Computed values

RbCu2HfCl8 (P-1, no. 2) / r2SCAN+rVV10 shifted to the HSE06 gap / n at 589 nm along the indicatrix axis 13° from the crystallographic c axis: 1.68 / refractive index at 589 nm in a direction 27° from the b axis: 1.73 / refractive index at 589 nm nearly normal to the bc plane: 1.88
Cs2RuO2F4 (C2/m, no. 12) / r2SCAN shifted to the HSE06 gap / n at 589 nm along the indicatrix axis 39° from the crystallographic c axis: 1.63 / refractive index along the b axis at 589 nm: 1.65 / refractive index at 589 nm in a direction 40° from the a axis: 2.23
KFe(NO3)(PO4) (P-1, no. 2) / r2SCAN+U shifted to the HSE06 gap / refractive index at 589 nm in a direction 11° from the b axis: 1.65 / refractive index at 589 nm in a direction 15° from the a axis: 1.74 / refractive index (589 nm, nearly ⊥ ab plane): 1.77
Na3Y2UTe6 (C2/m, no. 12) / r2SCAN+rVV10 shifted to the HSE06 gap / refractive index at 589 nm in a direction 36° from the a axis: 2.49 / refractive index at 589 nm in a direction 37° from the b axis: 2.51 / refractive index (589 nm, nearly ⊥ ab plane): 2.51
Rb3NbPoSe3 (R3m) / r2SCAN+rVV10 shifted to the HSE06 gap / ordinary refractive index at 589 nm: 2.52 / RI at 589 nm (along c): 2.62
Al3BC3 (P6_3/mmc, no. 194) / r2SCAN shifted to the HSE06 gap / ordinary refractive index at 589 nm: 2.33 / RI at 589 nm (along c): 2.90
RbKSe5 (Cm, no. 8) / r2SCAN+rVV10 shifted to the HSE06 gap / refractive index at 589 nm nearly normal to the bc plane: 3.14 / refractive index along the b axis at 589 nm: 4.28 / n at 589 nm along the indicatrix axis 3° from the crystallographic c axis: 4.25
Zn2GeBr6 (C2/c, no. 15) / r2SCAN+rVV10 shifted to the HSE06 gap / n at 589 nm along the indicatrix axis 31° from the crystallographic c axis: 2.11 / refractive index along the b axis at 589 nm: 2.14 / refractive index at 589 nm in a direction 55° from the a axis: 2.17
Na4Sr2SiP4 (Cc) / r2SCAN shifted to the HSE06 gap / refractive index at 589 nm in a direction 28° from the a axis: 2.85 / n at 589 nm along the indicatrix axis 28° from the crystallographic c axis: 2.89 / refractive index along the b axis at 589 nm: 2.95
Y2SiCl2 (R-3m, no. 166) / r2SCAN+rVV10 shifted to the HSE06 gap / ordinary refractive index at 589 nm: 1.30 / RI at 589 nm (along c): 3.13
bikitaite (LiAlSi2O6·H2O) (P1, no. 1) / r2SCAN shifted to the HSE06 gap / principal refractive index at 589 nm approximately along b*: 1.50 / refractive index at 589 nm in a direction 3° from the a axis: 1.51 / n at 589 nm along the indicatrix axis 8° from the crystallographic c axis: 1.51
trigonal gadolinium(III) hydride / r2SCAN shifted to the HSE06 gap / ordinary refractive index at 589 nm: 2.97 / RI at 589 nm (along c): 3.07